compound  system  method  remark  result
Ag(111)–ML PbI2 interface  -  r²SCAN+rVV10 with HSE06 band edges  this method failed a lab check: a barrier's change between two contacts, against spectra  Schottky barrier to the valence band 2.831 eV
Sb substituting for Ge or Si at the PtSi(110)/Si0.5Ge0.5(111) interface  1.25·10¹⁴ at./cm²  r²SCAN  the Fermi level reaches a band edge; a lone dopant may differ; an idealized interface; this method failed its lab check  electron SBH 0.60 eV; p-type Schottky barrier height -0.01 eV
SnO2(110) (P42/mnm) grown on Ag2GeS3(100) (Cmc21)  -  r²SCAN+rVV10  -  separation work 0.43 J/m^2; shortest interatomic distance across the interface 2.42 Å; interface dipole potential step ΔV 0.33 eV
Y3Si5 contact to Si(111), with interfacial Ir  -  r²SCAN with HSE06 band edges  this method failed its lab check  Schottky barrier to the conduction band 0.25 eV; Schottky barrier to the valence band 0.87 eV
B-terminated MgB2(10−14) covered by K(110)  -  r²SCAN+rVV10  -  ideal work of separation (W_sep) 1.10 J/m^2; min(W_sep, 2γ_metal) 0.26 J/m^2; contact angle (CA) 0 deg; interlayer distance at the interface 1.61 Å
BaZrO3(110) (Pm-3m) grown on Ni(110) (Fm-3m)  -  r²SCAN+rVV10  this method missed its lab check  bulk static ε_zz of the film material (z along the film normal) 50.1; bulk high-frequency dielectric constant of the film material along the film normal 4.51
Os(0001) on TiO2(001) (anatase structure)  -  r²SCAN+rVV10 with HSE06 band edges  -  Schottky barrier to the conduction band 0.58 eV
P4132 Ta3Al2C(100) on Aea2 Si2CN4(100)  -  r²SCAN+rVV10 with HSE06 band edges  this method failed a lab check: a barrier's change between two metals on one substrate  Schottky barrier to the conduction band 2.77 eV; Schottky barrier to the valence band 3.00 eV